Calculated properties

SiO2(101) (α-cristobalite, 4.9 single silanols/nm²), band of the Si-O stretch of OH bonded to Ga and Si (mixed with the motion of the slab's own bonds; one mode per cell) at the reacting site after the step O-H* + GaMe3 → O-GaMe2* + CH4, cell covering 1.6 square nanometres / r²SCAN+rVV10 (remark: not checked against measurements; the product may have lower forms) / I_IR per cell (E ⊥ surface) 46 km/mol
Si(100)-(2×1) with the dangling bond of each dimer atom saturated by H, band of the bend of CH bonded to two C and Ru (mixed with the skeletal bend at CH bonded to two C and Ru; the 6th highest in wavenumber of 6 such; 5 modes per cell) at the reacting site after the step Si-H* + RuCp2 → Si-Ru(C5H5)* + CpH, cell covering 1.2 square nanometres / r²SCAN+rVV10 (remark: not checked against measurements; this method's intensities are noisy on Si and Ge, and weak ones by twofold or more; the product may have lower forms) / I_IR per cell (E ⊥ surface) 17 km/mol